First-principles data

Zr3Ru4P4 [Immm] was studied in r²SCAN, where its Zr 4d orbital occupancy per atom equals 3.1, its mean energy of the filled zirconium 4d states measured from the Fermi level equals -3.00 eV, its Ru 4d orbital occupancy per atom equals 7.3, its mean energy of the filled ruthenium 4d states measured from the Fermi level equals -2.99 eV, its P 3p orbital occupancy per atom equals 3.5 and its mean energy of the filled phosphorus 3p states measured from the Fermi level equals -5.12 eV.
Within r²SCAN, PmO(OH) [P21/m] is found to have a Pm 5d orbital occupancy per atom of 1.2, a mean energy of the filled promethium 5d states measured from the valence band edge of -2.08 eV, an O 2p orbital occupancy per atom of 4.9, a mean energy of the filled oxygen 2p states measured from the valence band edge of -1.92 eV, a H 1s orbital occupancy per atom of 0.3 and a mean energy of the filled hydrogen 1s states measured from the valence band edge of -5.67 eV.
Within r²SCAN, VMnB3 [Cmcm] is found to have a V 3d orbital occupancy per atom of 3.9, a mean energy of the filled vanadium 3d states measured from the Fermi level of -3.32 eV, a Mn 3d orbital occupancy per atom of 5.8, a mean energy of the filled manganese 3d states measured from the Fermi level of -2.76 eV, a B 2p orbital occupancy per atom of 2.6 and a mean energy of the filled boron 2p states measured from the Fermi level of -5.85 eV.
Ba2Cu4Sb3As [P-4m2] was studied in r²SCAN, where its Sb 5p orbital occupancy per atom equals 4.2, its mean energy of the filled antimony 5p states measured from the Fermi level equals -2.81 eV, its As 4s orbital occupancy per atom equals 1.9, its mean energy of the filled arsenic 4s states measured from the Fermi level equals -10.70 eV, its As 4p orbital occupancy per atom equals 4.0 and its mean energy of the filled arsenic 4p states measured from the Fermi level equals -3.04 eV.
Within r²SCAN, Ba2HfTaS6 [R-3m] is found to have a Ba 5p orbital occupancy per atom of 6.0, a mean energy of the filled barium 5p states measured from the Fermi level of -13.92 eV, a Hf 5d orbital occupancy per atom of 2.9, a Ta 5d orbital occupancy per atom of 3.7, a S 3p orbital occupancy per atom of 4.9 and a mean energy of the filled sulfur 3p states measured from the Fermi level of -3.51 eV.
Within r²SCAN, Mg2AgSn [P4/mmm] is found to have an Ag 4d orbital occupancy per atom of 9.8, a mean energy of the filled silver 4d states measured from the Fermi level of -5.36 eV, a Sn 5s orbital occupancy per atom of 1.8, a mean energy of the filled tin 5s states measured from the Fermi level of -7.55 eV, a Sn 5p orbital occupancy per atom of 3.9 and a mean energy of the filled tin 5p states measured from the Fermi level of -2.91 eV.
CuK₃Cs₂Sb₂ [No. 166] was studied in r2SCAN+rVV10, where its Cs 5p orbital occupancy per atom equals 6.0, its mean energy of the filled cesium 5p states measured from the valence band edge equals -9.75 eV, its K 3p orbital occupancy per atom equals 6.0, its mean energy of the filled potassium 3p states measured from the valence band edge equals -14.91 eV, its Cu 3d orbital occupancy per atom equals 9.9 and its mean energy of the filled copper 3d states measured from the valence band edge equals -1.84 eV.
SnY₂LaC [No. 123] was studied in r²SCAN, where its La 5d orbital occupancy per atom equals 2.2, its La 4f orbital occupancy per atom equals 0.2, its mean energy of the filled lanthanum 4f states measured from the Fermi level equals -1.87 eV, its Y 4d orbital occupancy per atom equals 1.9, its Sn 5s orbital occupancy per atom equals 1.4 and its mean energy of the filled tin 5s states measured from the Fermi level equals -7.49 eV.